Ru2GeSi [P4/mmm] | WC | density of states within about 0.2 eV of the Fermi level: 0.173 states/eV per atom
LiMg2Ag [Fm-3m, No. 225], uniaxial strain ∥ [111]: +0.75% | GGA-PBEsol | density of states within about 0.2 eV of the Fermi level: 0.334 states/eV per atom | mean Fermi velocity: 10.49 10⁵ m/s | energy relative to the unstrained cell: 0.268 meV/atom | uniaxial stress, positive in tension: 0.660 GPa
CuSn4 [Ccce] | vdW-DF | density of states within about 0.2 eV of the Fermi level: 0.532 states/eV per atom
Au2Te2S, sheet | r²SCAN | density of states within about 0.2 eV of the Fermi level: 0.580 states/eV per atom
KYNiO3 [Imm2, No. 44] | GGA-PBEsol | density of states within about 0.2 eV of the Fermi level: 0.278 states/eV per atom
WVO4 [Cmmm, No. 65], at a pressure of 8 GPa | SCAN | density of states within about 0.2 eV of the Fermi level: 0.532 states/eV per atom
MgGeO2I2 [Pmm2, No. 25] | r2SCAN+rVV10 | density of states within about 0.2 eV of the Fermi level: 0.344 states/eV per atom
Cd3BN3 [P4/mmm], +2% uniaxial strain along [100] | GGA-PBEsol | density of states within about 0.2 eV of the Fermi level: 0.083 states/eV per atom | energy relative to the unstrained cell: 2.371 meV/atom | uniaxial stress, positive in tension: 2.894 GPa
MnFe3 [C2/m, No. 12], uniaxial strain ∥ [100]: +0.75% | DFT-LDA | density of states within about 0.2 eV of the Fermi level: 1.638 states/eV per atom | mean Fermi velocity: 2.945 10⁵ m/s | energy relative to the unstrained cell: 0.952 meV/atom | uniaxial stress, positive in tension: 4.258 GPa
MgScGe2 [Amm2, No. 38], (001) biaxial strain, ε = +1.6% | DFT-LDA | density of states within about 0.2 eV of the Fermi level: 0.471 states/eV per atom | mean Fermi velocity: 4.038 10⁵ m/s
FeNiB2 [Pmc21, No. 26] | GGA-PBEsol (remark: doubtful) | density of states within about 0.2 eV of the Fermi level: 0.227 states/eV per atom
NiZn [R-3m, No. 166], C2/m starting geometry | r²SCAN | density of states within about 0.2 eV of the Fermi level: 0.733 states/eV per atom | mean Fermi velocity: 4.345 10⁵ m/s